Formula  Space group  System  Method  Density of states within about 0.4 eV of the Fermi level [states/eV per atom]
TaNb5C6  P-6m2  in the TaNb5N6 lattice  r2SCAN  0.676